DFT results

PET-MAD-S 1.6 (machine-learned potential) predicts that rhombohedral Mg₄Au₃As (space group R3̄m, #166) (remark: without LO-TO splitting) has a highest-frequency Γ mode without LO–TO splitting of 254 cm^-1.
PET-OMAD-S (machine-learned potential) gives orthorhombic Sc₆IrAg₅ (space group Cmmm, #65) (remark: without LO-TO splitting) a highest-frequency Γ mode without LO–TO splitting of 247 cm^-1.
PET-OMat-S (machine-learned potential) gives tetragonal Ti₄RuCoCu₂ (space group P4mm, #99) (remark: without LO-TO splitting) a highest-frequency Γ mode without LO–TO splitting of 311 cm^-1.
PBEsol predicts that Co2AgAl3 (space group P4/mmm) (remark: without LO-TO splitting) has a highest-frequency Γ mode without LO–TO splitting of 374 cm^-1.
PBEsol gives Ti2IrO5 (space group C2/m) (remark: doubtful; without LO-TO splitting) a highest-frequency Γ mode without LO–TO splitting of 721 cm^-1.
PBEsol gives cubic YScZnIn (space group F4̄3m, #216) (remark: without LO-TO splitting) a highest-frequency Γ mode without LO–TO splitting of 185 cm^-1.
MACE-MPA-0 (machine-learned potential) gives rhombohedral BaMoF₆ (space group R3̄, #148) (remark: without LO-TO splitting) a highest-frequency Γ mode without LO–TO splitting of 572 cm^-1.
PET-MAD-S 1.6 (machine-learned potential) predicts that Cd4HgS5 (space group Imm2) (remark: without LO-TO splitting) has a highest-frequency Γ mode without LO–TO splitting of 286 cm^-1.
PBEsol gives tetragonal CaMgAg₅ (space group I4̄m2, #119) (remark: without LO-TO splitting) a highest-frequency Γ mode without LO–TO splitting of 292 cm^-1.
PBEsol predicts that AgBiSF2 (space group Cmcm) (remark: without LO-TO splitting) has a highest-frequency Γ mode without LO–TO splitting of 390 cm^-1.
PBEsol gives cubic HfFeRhAl (space group F4̄3m, #216) (remark: without LO-TO splitting) a highest-frequency Γ mode without LO–TO splitting of 295 cm^-1.
MACE-MPA-0 (machine-learned potential) predicts that tetragonal MgVGe (space group P4/nmm, #129) (remark: without LO-TO splitting) has a highest-frequency Γ mode without LO–TO splitting of 240 cm^-1.
MACE-MPA-0 (machine-learned potential) gives cubic LaYRuPd (space group F4̄3m, #216) (remark: without LO-TO splitting) a highest-frequency Γ mode without LO–TO splitting of 116 cm^-1.
PBEsol predicts that rhombohedral Zr₃NbC₂N₂ (space group R3̄m, #166) (remark: without LO-TO splitting) has a highest-frequency Γ mode without LO–TO splitting of 643 cm^-1.
PBEsol predicts that LiLa2TaO6 (space group R-3) (remark: without LO-TO splitting) has a highest-frequency Γ mode without LO–TO splitting of 748 cm^-1.
PBEsol predicts that Au2Ag12In5 (space group C2/m) (remark: without LO-TO splitting) has a highest-frequency Γ mode without LO–TO splitting of 179 cm^-1.
PBEsol predicts that trigonal Mg₃IrCu₂ (space group P3̄m1, #164) (remark: without LO-TO splitting) has a highest-frequency Γ mode without LO–TO splitting of 320 cm^-1.
PBEsol predicts that monoclinic Fe₂CoPdNi₂ (space group C2/m, #12) (remark: without LO-TO splitting) has a highest-frequency Γ mode without LO–TO splitting of 284 cm^-1.
SevenNet-0 (machine-learned potential) predicts that tetragonal CaLaCo₄P₄ (space group P4/mmm, #123) (remark: without LO-TO splitting) has a highest-frequency Γ mode without LO–TO splitting of 353 cm^-1.
PBEsol gives hexagonal HfNb₂WN₄ (space group P6̄m2, #187) (remark: without LO-TO splitting) a highest-frequency Γ mode without LO–TO splitting of 654 cm^-1.
PET-MAD-S 1.6 (machine-learned potential) gives monoclinic Mg₂La₃In₄ (space group C2/m, #12) (remark: without LO-TO splitting) a highest-frequency Γ mode without LO–TO splitting of 262 cm^-1.
PBEsol gives tetragonal Ti₄NiGe₃ (space group I4/mcm, #140) (remark: without LO-TO splitting) a highest-frequency Γ mode without LO–TO splitting of 346 cm^-1.
MACE-MPA-0 (machine-learned potential) predicts that monoclinic Sn₃GeSe₄ (space group P2/c, #13) (remark: without LO-TO splitting) has a highest-frequency Γ mode without LO–TO splitting of 145 cm^-1.
PBEsol gives cubic Mg₂Sc₆N (space group Fm3̄m, #225) (remark: without LO-TO splitting) a highest-frequency Γ mode without LO–TO splitting of 415 cm^-1.
PBEsol gives trigonal Ta₃W₄Mo₂ (space group P3̄m1, #164) (remark: without LO-TO splitting) a highest-frequency Γ mode without LO–TO splitting of 221 cm^-1.
PBEsol gives MgSc3In2 (space group P-3m1) (remark: without LO-TO splitting) a highest-frequency Γ mode without LO–TO splitting of 264 cm^-1.
PBEsol predicts that hexagonal Ru₅Ir (space group P6̄2m, #189) (remark: without LO-TO splitting) has a highest-frequency Γ mode without LO–TO splitting of 266 cm^-1.
MACE-MPA-0 (machine-learned potential) gives rhombohedral RbLi₂BiCl₆ (space group R3̄, #148) (remark: without LO-TO splitting) a highest-frequency Γ mode without LO–TO splitting of 317 cm^-1.
PET-OMat-S (machine-learned potential) predicts that Rh8Pd (space group I4/mmm) (remark: without LO-TO splitting) has a highest-frequency Γ mode without LO–TO splitting of 213 cm^-1.
PBEsol predicts that rhombohedral Ga₄AlN₂As₃ (space group R3m, #160) (remark: without LO-TO splitting) has a highest-frequency Γ mode without LO–TO splitting of 605 cm^-1.
PBEsol predicts that Ta2NbWC2 (space group P3m1) (remark: without LO-TO splitting) has a highest-frequency Γ mode without LO–TO splitting of 672 cm^-1.
PET-OMat-S (machine-learned potential) gives monoclinic Ti₆C₅ (space group C2/m, #12) (remark: without LO-TO splitting) a highest-frequency Γ mode without LO–TO splitting of 712 cm^-1.